Calculated properties

Q: What does PBE0-D3(BJ)//ωB97X-D3(BJ) give for the product complex of the gas-phase reaction Hf(N(CH3)2)4 + Si(OH)(NH2)3 → Hf(OSi(NH2)3)(N(CH3)2)3 + HN(CH3)2 (singlet; second reactant: a molecular model of a silanol on nitride; surface modeled: silicon nitride) (remark: not checked against measurements)?
A: The enthalpy relative to the separated reactants at 298 K is -160.3 kJ/mol.

Q: What does PW6B95-D3(BJ)//ωB97X-D3(BJ) give for an intermediate of the gas-phase ligand exchange MoH2Cp2 + AlCl3 → MoH2CpCl + AlCpCl2 (singlet state, old and new bonds both present) (remark: not checked against measurements)?
A: The enthalpy relative to the separated reactants at 298 K is 31.3 kJ/mol.

Task: estimate the PW6B95-D3(BJ)//ωB97X-D3(BJ) result for the reactant complex of the gas-phase ligand exchange Rh(acac)(cod) + BH3 → RhH(cod) + BH2OC(CH3)(CHC(CH3)(O)) (singlet; acac: acetylacetonate, cod: 1,5-cyclooctadiene) (remark: not checked against measurements).
Answer: enthalpy relative to the separated reactants at 298 K -71.3 kJ/mol

Q: What does ωB97M-V//ωB97X-D3(BJ) give for the gas-phase AlCl3 + AlH(CH3)2 ligand-exchange product complex before dissociation into AlHCl2 and Al(CH3)2Cl (S = 0) (remark: not checked against measurements)?
A: The enthalpy relative to the separated reactants at 298 K is -157.5 kJ/mol.

Task: estimate the r2SCAN-D4//ωB97X-D3(BJ) (ωB97X-V for some structures) result for an intermediate of the gas-phase reaction WCl5 + Si(NH2)4 → W(NHSi(NH2)3)Cl4 + HCl (doublet, whose only reacting bonds are the old H-N and the new W-N; second reactant: a molecular model of an amino group; surface modeled: silicon nitride) (remark: not checked against measurements; strong spin-orbit coupling is left out).
Answer: enthalpy relative to the separated reactants at 298 K -42.3 kJ/mol

Q: What does ωB97M-V//ωB97X-D3(BJ) give for the reactant complex of the gas-phase reaction Hf(CH3O)3Cp + Si(OH)2(OSiH3)2 → Hf(OSi(OH)(OSiH3)2)(CH3O)2Cp + CH3OH (singlet; second reactant: a molecular model of a geminal silanol; surface modeled: silica) (remark: not checked against measurements)?
A: The enthalpy relative to the separated reactants at 298 K is -74.1 kJ/mol.

Task: estimate the r2SCAN-D4//ωB97X-D3(BJ) result for the reactant complex of the gas-phase protolysis TiCl4 + HN(CH3)2 → Ti(N(CH3)2)Cl3 + HCl (singlet) (remark: not checked against measurements).
Answer: enthalpy relative to the separated reactants at 298 K -77.1 kJ/mol

Q: What does PBE0-D3(BJ)//ωB97X-D3(BJ) give for the gas-phase TaBr5 + AlCl3 ligand-exchange product complex before dissociation into TaBr4Cl and AlBrCl2 (S = 0) (remark: not checked against measurements)?
A: The enthalpy relative to the separated reactants at 298 K is -100.4 kJ/mol.